DFT results

formula & space group & case & method & remark & result \\
\hline
Rb$_{2}$Pd$_{3}$Te$_{4}$ & Fddd & ε_[100] = +3%, uniaxial & PBE & - & orientationally averaged effective hole mass (harmonic average) 0.762 m₀; E(ε) − E(0) 1.739 meV per atom; uniaxial stress (tension positive) 0.580 GPa \\
Bi2As4SeTe8 & Cm & on the lattice of Bi2Sb4SeTe8 & PBE+D3(BJ) & doubtful: the gap is so narrow that the bands may be inverted & orientationally averaged effective hole mass (harmonic average) 0.214 m₀ \\